First-principles data

According to hybrid DFT (HSE06), monoclinic Rb2SiF2Cl4 in C2/m, #12 has a mean atomic volume of 26.2 Å³/atom. According to DFT (r2SCAN), hexagonal intermetallic Zn2Y in P6/mmm, #191 has a basal-plane ρλ of 15.07 10⁻¹⁶ Ω m² and a bulk resistivity × MFP, c direction of 7.226 10⁻¹⁶ Ω m².